DFT results

V8Pt (space group I4/mmm) was studied in AM05, where its electronic DOS in a window of about ±0.2 eV centered on the Fermi energy equals 1.033 states/eV per atom.
Within DFT-PBEsol, InAl2P2As (space group #119) (remark: without LO-TO splitting) is found to have a top zone-centre optical mode of 418 1/cm.
the zinc hafnium oxide ZnHfO3 (space group #62) was studied in DFT-PBEsol, where its average volume per atom equals 11.2 A^3/atom.
Within rVV10, MgS2O6 (space group #146) is found to have an average volume per atom of 14.1 A^3/atom.
Within DFT-r2SCAN, the magnesium bismuth sulfide MgBi2S6 (space group #12) (remark: doubtful) is found to have an electron effective mass of 0.51 mₑ.
the barium bismuth tantalum oxide Ba2BiTaO6 (space group #148) (+2% (10-10) biaxial strain, out-of-plane dimension fixed) was studied in DFT-PBEsol (remark: without LO-TO splitting), where its top zone-centre optical mode equals 728 1/cm.
CaPt2SiGe (space group #107) was studied in DFT-r2SCAN, where its average volume per atom equals 18.2 A^3/atom.
Within r2SCAN+rVV10, Sn2HgO2Cl2 (space group C2/m) (remark: doubtful) is found to have a hole effective mass (harmonic mean over directions) of 1.403 mₑ.
In experiments on unstrained SiO2 (phase not stated), the band gap is 9.0 eV (indirect). coesite (SiO2) ((010) plane strained biaxially by +0.5%) was studied in B3LYP, where its theoretical E_gap equals 8.00 eV.
the calcium zinc oxide CaZn3O4 (space group #38) was studied in PBEsol+D3(BJ), where its average volume per atom equals 13.3 A^3/atom.
Within DFT-r2SCAN, the tantalum carbide Ta6C5 (space group #12) is found to have an average volume per atom of 12.0 A^3/atom.
Within DFT-HSE06, the sodium lead tin chloride Na2PbSnCl6 (space group #146) (-3% strain along the [0001] axis, no transverse cell relaxation) is found to have a theoretical E_gap of 4.31 eV.